{"compound": "HCOOH* dissociation into HCO* and OH* on Ru(0001) with 2.9 preadsorbed CH2CHCH2 per nm²", "system": "1.02 nm² cell", "method": "harmonic transition-state theory on optB88-vdW//rev-vdW-DF2", "remark": "the same calculation in rev-vdW-DF2 missed its lab check on clean surfaces' barriers", "lg(k_fwd/s⁻¹) at 200 °C": 11.1, "lg(k_fwd/s⁻¹) at 300 °C": 11.3, "lg(k_fwd/s⁻¹) at 400 °C": 11.5}
{"compound": "diamond(111), with one H on each top C atom", "system": "ordered monolayer of the alkyne C6H10 (C-H* + R-C≡CH → C-CH=CHR*, R = butyl), 5.21 molecules per nm², 2 per cell", "method": "optB88-vdW on rev-vdW-DF2 geometries", "remark": "not checked against measurements", "monolayer formation energy per molecule from the uncoated substrate and the vapor (negative values favorable) [eV]": -1.64}
{"compound": "4H-SiC(0001), with one OH on each top Si atom", "system": "ordered monolayer of the aminosilane C8H21NSi (O-H* + R-SiMe2(NMe2) → O-SiMe2R* + HNMe2, R = butyl), 2.04 molecules per nm², 1 per cell", "method": "optB88-vdW on rev-vdW-DF2 geometries", "remark": "not checked against measurements; on the hexagonally stacked one of this polytype's two terraces", "monolayer formation energy per molecule from the uncoated substrate and the vapor (negative values favorable) [eV]": -0.78}
{"compound": "an N dangling bond (backed by two Si and one Ga) near the interface of Si3N4 on the polar faces of GaN", "system": "1.3 Å into the amorphous Si3N4 from interface 1, the Ga face, (0001), of GaN against Si3N4", "method": "HSE06 hybrid DFT", "remark": "one site in one model; the carrier is trapped on other atoms nearby", "net spin moment of the cell at charge 0 [μB]": 1, "d(N–Si), shortest bond of the N atom, q = 0 [Å]": 1.744, "intrinsic atomic orbital charge, N atom, q = 0 [e]": -1.00, "largest atomic Hirshfeld spin population, on N, charge state 0 [μB]": 0.67}
{"compound": "reaction (Cp)* → cyclo[CCHCHCHCH]* + H* on Ni-terminated δ-Ni2Si(100) (axes b < a < c) precovered with 15.3 Si per nm²", "system": "1.05 nm² cell", "method": "optB88-vdW//rev-vdW-DF2", "remark": "not checked against measurements; the surface itself rearranges", "ΔEr (each adsorbed species calculated separately) [eV]": 0.15}
{"compound": "short-circuited IrO2(100)/Pca2_1-HfO2(001)/IrO2(100) heterostructure with each electrode terminated by its O plane", "system": "8 cation planes thick, rutile IrO2 strained to fit the film, abrupt single-domain model, polarization counted from cubic fluorite, polarized from bottom to top, with one O moved from the film's outermost layer into the electrode at the top interface, one per 79 Å², neutral cell, planes counted from the interface that the polarization points away from", "method": "r²SCAN+rVV10", "remark": "not checked against measurements; the electrode is strained by up to 5.1%; the film became distorted at an interface", "electronic density of states D(EF) in cation layer 1 [per eV per cation]": 0.063, "electronic density of states D(EF) in cation layer 2 [per eV per cation]": 0.0040, "electronic density of states D(EF) in cation layer 3 [per eV per cation]": 0.00051, "electronic density of states D(EF) in cation layer 4 [per eV per cation]": 3.6e-05, "electronic density of states D(EF) in cation layer 5 [per eV per cation]": 1.7e-05, "electronic density of states D(EF) in cation layer 6 [per eV per cation]": 0.00016}
{"compound": "ordered Hf0.5Zr0.5O2", "space_group": "Pc", "system": "zirconium–oxygen divacancy (V_Zr–V_O), on the O site with 2 Hf + 1 Zr neighbours at a mean 2.11 Å, net spin 1 μB at charge +1 and 0 μB at charge 0, in a metastable form at charge 0", "method": "r²SCAN + one-dimensional multiphonon theory with HSE06 coupling", "remark": "the host also self-traps holes; from an extrapolated curve; near or past the s-wave limit, so it only shows fast capture; such values missed their lab check badly, and real capture can be far faster", "direct nonradiative multiphonon hole capture cross section at room temperature, initial charge state 0 [cm²]": 1.1e-14}
{"compound": "solid Ga(C8H7F3NO2)3 (C8H7F3NO2 has SMILES Cc1nc(C=C([O-])C(F)(F)F)oc1C)", "system": "molecular crystal, space group Pbca, 8 formula units per primitive cell, hypothetical packing copied from the Al analogue", "method": "rev-vdW-DF2", "crystal density [g/cm³]": 1.680, "lattice constant along the shortest cell axis [Å]": 16.627, "second-shortest cell length [Å]": 17.817, "length of the longest crystallographic axis [Å]": 18.365}
{"compound": "GaN", "system": "N–Mn complex (N_i–Mn_Ga), in its lowest form at each charge", "method": "DD-r²SCAN", "remark": "not checked against measurements", "algebraically smallest eigenvalue of Pij, the elastic dipole tensor, in the +1 charge state with EF at the valence-band edge (positive if the crystal expands) [eV]": 5.1, "elastic dipole P_mid (intermediate eigenvalue, positive for outward expansion of the crystal), charge +1, EF = VBM [eV]": 14.9, "largest principal value of the elastic dipole tensor in charge state +1 with the Fermi level at the VBM (positive for lattice expansion) [eV]": 22.0}
{"compound": "corundum (Al2O3)", "system": "Ge–C complex (Ge_Al–C_O), charge 0, spin 1/2, about C1 symmetry, nucleus: O with 3 Al at 1.87 to 1.99 Å and 1 Ge at 2.03 Å, 2.76 Å from the atom with the most spin", "method": "DD-PBE0 on HSE06 geometries", "¹⁷O A_iso [MHz]": -7.40, "anisotropic ¹⁷O hyperfine coupling constant b (A∥ = a + 2b) [MHz]": -3.39, "¹⁷O quadrupolar coupling constant CQ [MHz]": 2.99, "Voronoi spin population of the atom [electrons]": 0.019}
{"compound": "the reaction Ru(EtCp)2* → Ru(cyclo[C(CHCH3)CHCHCHCH])(EtCp)* + H* on Al-terminated RuAl(100) precovered with 6.2 CH3 per nm²", "system": "1.61 nm² cell", "method": "optB88-vdW//rev-vdW-DF2", "remark": "the same calculation in rev-vdW-DF2 missed its lab check on clean surfaces' barriers", "intrinsic activation energy of the surface step, from the adsorbed reactant [eV]": 1.66, "ETS − E(gas-phase reactant) [eV]": 0.65}
{"compound": "ordered Ga0.75Al0.25P", "space_group": "P-43m", "system": "Ag dopant on an Al site, an ordered alloy, with the pure elements as reservoirs", "method": "HSE06 hybrid DFT", "remark": "not checked against measurements", "defect formation energy E^f for a mid-gap Fermi level [eV]": 3.08, "most stable charge state with the Fermi level at midgap [e]": -2, "defect formation energy at the valence band maximum (q = 0) [eV]": 3.95, "defect formation energy at the valence band maximum (q = -1) [eV]": 4.45, "defect formation energy at the valence band maximum (q = -2) [eV]": 5.37}